Calculated properties

* full-Heusler TiFe2Ge (Fm-3m): PET-OMat-S (machine-learned potential) lowest optical phonon at the zone centre (negative if imaginary) 233.9 cm⁻¹